{"formula": "YRh3As", "sg": "I4mm", "xc": "r2SCAN meta-GGA", "ε2^inter(0.5 eV)": 65, "ε2^inter(0.75 eV)": 44, "ε2^inter(1 eV)": 55, "ε2^inter(1.25 eV)": 42, "ε2^inter(1.5 eV)": 31, "ε2^inter(2 eV)": 21}
{"formula": "AgIn2Sn", "sg": "P4/mmm", "xc": "r2SCAN meta-GGA", "ε2^inter(3 eV)": 5.4, "ε2^inter(5 eV)": 1.5}
{"formula": "La3NiPd2Sn3", "sg": "P-62m", "xc": "r2SCAN meta-GGA", "ε2^inter(0.5 eV)": 16, "ε2^inter(0.75 eV)": 52, "ε2^inter(1 eV)": 37, "ε2^inter(1.25 eV)": 25, "ε2^inter(1.5 eV)": 29, "ε2^inter(2 eV)": 19}
{"formula": "Ba2AuIn4Ge3", "sg": "P-4m2", "xc": "r2SCAN meta-GGA", "ε2^inter(3 eV)": 15, "ε2^inter(5 eV)": 5.7}
{"formula": "ScBi (scandium bismuthide)", "sg": "P6_3/mmc", "xc": "r2SCAN+rVV10", "ε2^inter(3 eV)": 13, "ε2^inter(5 eV)": 9.8}
{"formula": "La2Y2In", "sg": "R-3m", "xc": "r2SCAN meta-GGA", "ε2^inter(0.5 eV)": 61, "ε2^inter(0.75 eV)": 40, "ε2^inter(1 eV)": 26, "ε2^inter(1.25 eV)": 30, "ε2^inter(1.5 eV)": 29, "ε2^inter(2 eV)": 27}
{"formula": "Sr2Ni4SnSb3", "sg": "P-4m2", "xc": "r2SCAN meta-GGA", "ε2^inter(3 eV)": 7.4, "ε2^inter(5 eV)": 6.8}
{"formula": "Ba2Mg3In4Al", "sg": "P-4m2", "xc": "r2SCAN meta-GGA", "ε2^inter(0.5 eV)": 50, "ε2^inter(0.75 eV)": 24, "ε2^inter(1 eV)": 25, "ε2^inter(1.25 eV)": 16, "ε2^inter(1.5 eV)": 16, "ε2^inter(2 eV)": 19}